Calculated properties

Within HISS, vanadium (V, which isn't a vacancy) on B's site in BN (space group F-43m) (net spin 0 μB at charge +2 and 1 μB at charge +1) (remark: such barriers missed their lab check, and real ones can be far lower) is found to have a classical capture barrier from the configuration-coordinate curves (hole capture at charge +1) of 0.04 eV and a Marcus capture barrier (hole capture at charge +1) of 0.04 eV.